Computed values

Compound & System & Theory & Remark & Energy relative to bulk rutile (P42/mnm) and isolated HF at 0 K [meV per cation] & Energy of the parent bulk crystal relative to bulk rutile (P42/mnm) [meV per cation] \\
\hline
freestanding anatase (I41/amd) TiO$_{2}$ (001) slab with 6 cation layers & 2×2 slab model with a 57 Å² cross section, 6 HF added to each of its two faces & r2SCAN on r2SCAN+rVV10 geometries & not checked against measurements; these methods wrongly put other TiO2 phases below rutile & -408.5 & -42.5 \\